First-principles data

## 2-atom Cu cluster on the Ru(0001) surface, lowest-energy 2D structure, lying flat
r2SCAN+rVV10 results
shortest Cu-Cu distance within the cluster: 2.51 Å
shortest distance to a surface Ru atom: 2.47 Å
net Bader charge on the cluster: 0.09 e
net Hirshfeld spin moment on the cluster: 0.0 μB
adhesion energy against the free cluster frozen in this shape (positive if bound): 5.56 eV